PW6B95-D3(BJ)//ωB97X-D3(BJ) predicts that an intermediate of the gas-phase ligand exchange TiBr4 + Al(CH3)2Cl → TiBr3Cl + Al(CH3)2Br (singlet, with both the old and the new bonds) (remark: not checked against measurements) has a ΔH_298 with respect to the isolated reactants of -51.9 kJ mol⁻¹.
scalar-relativistic LDA gives an isolated pair of neutral Cs and Hf atoms (lowest electronic state found, head-on collision, by centre-of-mass energy) (remark: not checked against measurements; lacks spin-orbit coupling, which matters here) a distance of closest approach at 1 eV of 2.331 angstrom, a distance of closest approach at 3 eV of 2.140 angstrom, a distance of closest approach at 10 eV of 1.870 angstrom, a distance of closest approach at 30 eV of 1.592 angstrom and a distance of closest approach at 100 eV of 1.276 angstrom.
ωB97M-V//ωB97X-D3(BJ) predicts that gaseous MnCl2 (name: manganese dichloride) has a contribution of manganese 4s atomic orbitals to the molecular orbital holding the excess electron in the relaxed anion of 53 %, a contribution of manganese 3d atomic orbitals to the molecular orbital holding the excess electron in the relaxed anion of 43 % and an RMS orbital radius of the additional electron in the relaxed negative ion of 1.8 angstrom.
harmonic transition-state theory on rev-vdW-DF2 predicts that the reaction MoCp(NO)* → Mo(Cp)* + NO* on Mo(111) (remark: this method missed its lab check on barriers; only an estimate, as no saddle converged; a reactant or product has no intact minimum) has a common logarithm of the rate constant of the back reaction in s⁻¹ per site, at 300 °C and unit coverages of 4.2.
DFT-HSE06 gives a Ca atom occupying an In lattice site in bixbyite In2O3 (Ia-3, no. 206) (charge 0, spin 1/2, on the In site with 6 O at a mean 2.18 Å, about C1 symmetry, nucleus: In with 5 O at 2.08 to 2.21 Å, 2.53 Å from the atom with the most spin) (remark: a lower, rearranged state exists; the isotropic part lacks core polarization) an isotropic part of the ¹¹⁵In hyperfine interaction of -229 MHz and a b(¹¹⁵In) (A∥ = a + 2b) of -2.95 MHz.
DFT-r2SCAN predicts that a stack of amorphous Al2O3 on amorphous InGa3Zn2O8 (interface 2) (remark: one small model of the interface; the same calculation in HSE06 missed its lab check) has a valence band maximum of amorphous InGa3Zn2O8 relative to that of amorphous Al2O3 of -0.34 eV and a conduction band offset (CBO) of amorphous Al2O3 relative to amorphous InGa3Zn2O8, positive if the Al2O3 CBM is higher of 3.00 eV.
DFT-HSE06 predicts that an adatom of H on free-standing monolayer WS2 (2H) under 4% biaxial tension (remark: the same atoms are lower as another defect; such sites, shapes and spins missed their lab check) has a N_↑ − N_↓ (q = +1) of 0.0 μ_B, a nearest-neighbor distance of the H atom (to S) in the +1 charge state of 1.35 angstrom, a vertical height of H above the outermost atomic layer of the monolayer, charge state +1 of 1.23 angstrom, a Bader charge of H for the defect in charge state +1 of 0.10 e, a N_↑ − N_↓ (q = -1) of 0.0 μ_B and a nearest-neighbor distance of the H atom (to S) in the -1 charge state of 1.40 angstrom.
LAK + Landauer transport gives the asymmetric 27.8° grain boundary (2 -8 7)/(-10 4 1) (Σ13) in CsCl-type RhAl (remark: the same calculation in r2SCAN missed its lab check on pure metals' clean boundaries; a lower structure may exist; a form of nearly equal energy has another resistance) a RA product of 3.86 fΩ m², an electron reflection coefficient R (mean), (2 -8 7) side incidence of 60.3 %, an electron reflection coefficient R (mean), (-10 4 1) side incidence of 63.0 % and a conductance per area from the Landauer formula of 0.1598 ×10¹⁵ S/m².
B3LYP-D4/C-PCM gives the second transition state in the aqueous cleavage of the Si-H bond of SiH(GeH3)2-H (a cluster model of SiGe) by HF (3 further explicit waters, etchant at 1 mol/L, associative path; at this point: Si-H breaks and H transfer) an interatomic distance r(Si-H) for the bond to the departing group of 1.779 angstrom and a modulus of the imaginary frequency ω_i of 964 cm⁻¹.
RPBE//r2SCAN+rVV10 gives the reaction Ga(CH3)3(g) → Ga(CH3)2* + CH3* (dissociative adsorption) at two atoms of one trimer (bare As and bare As) on GaAs (111)B (clean, 2x2 reconstruction) (1.66 nm² cell) (remark: not checked against measurements; other bonds change too) a product energy referenced to the separated reactants of 0.99 eV.
optB88-vdW//PBE0-D3(BJ) gives the gas-phase reaction Mo2Cl10 → 2 MoCl5 (remark: not checked against measurements; a ground state's spin is unsure) an enthalpy of dissociation at 298 K of 56.4 kJ mol⁻¹.
rev-vdW-DF2 predicts that the reaction Ir(EtCp)(cod)* → Ir(cyclo[CCH2CH2CHCHCH2CH2CH])(EtCp)* + H* on Ir(111) precovered with 5.6 NH per nm² (1.61 nm² cell, cod: 1,5-cyclooctadiene) (remark: this method missed its lab check on clean surfaces' barriers; the layer has a lower arrangement that the search missed; the layer rearranges into a higher form than its reference, and a lower one may exist; the search may have missed a lower arrangement of the layer; it binds differently on the clean surface) has a transition-state energy relative to that on the clean surface, both referenced to the gas phase of 1.04 eV.
DFT-HSE06 gives one N atom replacing one O atom in a-InGaZnO4 (at an O site originally bonded to Ga at 1.86 Å, Zn at 1.97 Å, In at 2.21 Å) (remark: a learned potential made the glass; not checked against measurements, and a related check on crystals missed; a single hole may be bound too weakly; one site in one model) an effective electron–electron correlation energy U of -0.53 eV.
LAK on r2SCAN geometries gives an In atom (neighbours O at 2.03, 2.11, 2.13 and 2.38 Å; nearest metal In at 3.14 Å; 1.42 Å from the defect) with the most spin in its sphere at an O vacancy (charge +1; the missing O was bonded to 3 In and 1 Zn; nearest metals In at 1.4 Å, In at 2.5 Å, In at 2.6 Å, Zn at 2.6 Å and Zn at 3.6 Å) in amorphous In-Ga-Zn oxide (In:Ga:Zn = 2:1:1) (remark: not checked against measurements; a learned potential made the glass; it may ionize in a larger cell; the isotropic part lacks core polarization; this form is never the stable one in HSE06) a Fermi contact term for ¹¹⁵In of 4048 MHz, a ¹¹⁵In hyperfine interaction along the principal axis of weakest coupling of 3987 MHz, a principal hyperfine parameter A_ii of ¹¹⁵In (second largest in magnitude) of 3992 MHz and a ¹¹⁵In hyperfine coupling tensor principal component (largest in magnitude) of 4165 MHz.
rev-vdW-DF2 gives bond scission in adsorbed NHNH to give 2 NH* on the Hf/N-terminated surface of HfN(100) (remark: this method missed its lab check; the program warned about an electronic state) a forward barrier E_a,fwd, referenced to the adsorbed reactant of 1.10 eV and a saddle-point energy with respect to the gaseous reactant of -1.97 eV.
DFT-HSE06 gives a F atom occupying an O lattice site adjacent to a vacancy on the Si sublattice in alpha-quartz O2Si (charge -2, spin 1/2, about C1 symmetry, nucleus: O with 2 Si at 1.61 to 1.65 Å, 2.64 Å from the atom with the most spin) (remark: HSE06, which gave the structure, may spread the hole too far) an a_iso(¹⁷O) of -13.8 MHz, a ¹⁷O anisotropic HFCC A_aniso (A∥ = A_iso + 2A_aniso) of -2.45 MHz, a ¹⁷O quadrupole coupling constant of -5.68 MHz, an asymmetry parameter η of 0.17, an atomic spin population (Voronoi partitioning) of 0.013 electrons and a l = 0 projected spin population in the atom's PAW sphere of 0.002 electrons.
PBEsol on r2SCAN+rVV10 geometries predicts that a shorted capacitor of tetragonal (P4mm) BaTiO3 (001) between Ir-ended IrAl(001) electrodes (16 cation planes thick, ending in TiO2 below and BaO above, CsCl-type IrAl strained to fit the film, abrupt single-domain model) (remark: not checked against measurements; the electrode is strained by up to 6.2%; a band edge may be pinned at the Fermi level; carriers spilled into the film in r2SCAN+rVV10, so barriers and fields reflect a pinned band edge, not the interface; such voltages were far off in lab checks, mostly with the wrong sign) has a built-in potential at zero displacement field (top minus bottom electron barrier) of 0.12 V.
DFT-r2SCAN gives V_O with added H near the a-Al2O3/a-InGaZnO4 interface (2.0 Å into the amorphous Al2O3 from interface 2) (remark: one site in one model; a lower structure may be missing; the passivant doesn't stay bonded at the defect; a nearby site is lower; a lower state of another sort isn't counted; includes a wider rearrangement of the stack; not checked against measurements) an energy of reaction for passivation, atoms referenced to H2 molecules, Fermi energy at midgap of a-InGaZnO4 (negative = exothermic) of -1.34 eV.
r2SCAN+rVV10 gives the band of the Si-N stretch of NH2 bonded to Si (mixed with the motion of the slab's own bonds; one mode per cell) at the reacting site before the step N-MoF5* + N2H4 → N-MoF4(NHNH2)* + HF (earlier: MoF6 binds at N-H and loses F as HF; one surface proton had also moved) on β-Si3N4(0001) surface terminated with 6.0 NH2 and 6.0 NH per nm² (1.5 nm² cell) (remark: such values missed their lab check in r2SCAN+rVV10; less sure, as it couples to atoms that were held) a harmonic frequency of 873 cm⁻¹ and a harmonic frequency with H replaced by D of 827 cm⁻¹.
DFT-r2SCAN predicts that an O atom (bonded to 1 In, 1 Ga and 2 Zn; 3.66 Å from the defect) at interstitial H (charge -1; as a hydroxyl; nearest metals Ga at 2.5 Å, Zn at 2.7 Å, In at 2.8 Å, Ga at 3.4 Å and Zn at 3.6 Å) in a-InGaZnO (In:Ga:Zn = 1:1:4) (remark: not checked against measurements; a learned potential made the glass; metals trap two of the electrons, and in HSE06 such forms are almost never as stable as charge +1; includes a lasting rearrangement of the glass; without the cell's charged background, about 0.2 eV higher per unit of positive charge; with the core hole its sign may differ) has an initial-state ΔBE(O 1s) vs. the O mean in the defect-free film of 0.03 eV and an initial-state oxygen 1s core-electron binding energy minus that of the same atom without the defect of -0.71 eV.
PBE0-D3(BJ)/SMD//B3LYP-D4 predicts that the aqueous cleavage of the Si-O bond of SiH2(SiH3)-OH (a cluster model of silicon) by H3PO4 (3 further explicit waters, etchant at 1 mol/L, associative path) (remark: this method missed its lab check; the change with temperature is unreliable) has a lg(k/s⁻¹) per bond from Eyring theory at 80 °C and c(etchant) = 1 mol/L of 4.0 and a lg(k/s⁻¹) per bond from Eyring theory at 160 °C and c(etchant) = 1 mol/L of 4.0.
DFT-HSE06 predicts that Si-doped wurtzite Al0.67Sc0.33N with Si on 18.8% of cation sites and charge-compensating vacancies on 6.25% of cation sites (stress-free, one quasi-random Al20Sc16Si9N48 cell, single domain) (remark: not checked against measurements) has a piezoelectric coefficient e33 of 2.64 C m⁻², a piezoelectric coefficient e31 of -0.67 C m⁻², a piezoelectric coefficient e15 of -0.18 C m⁻² and an e31,eff of a substrate-clamped thin film of -2.32 C m⁻².
DFT-PBEsol predicts that wurtzite AlN with 25% Mg and 25% Ti on the cation sublattice (stress-free, one quasi-random Al24Mg12Ti12N48 cell, single domain) (remark: not checked against measurements) has an elastic tensor component C11 of 283 GPa, an elastic tensor component C12 of 135 GPa, an elastic tensor component C13 of 123 GPa, an elastic tensor component C33 of 188 GPa and an elastic tensor component C44 of 88 GPa.
ωB97M-V//ωB97X-D3(BJ) predicts that the electron-induced cleavage of a free GeH2(SiH3) molecule into neutral GeH2, the SiH3⁺ fragment ion and 2 outgoing electrons (remark: not checked against measurements) has a thermodynamic threshold energy at 0 K of 9.99 eV.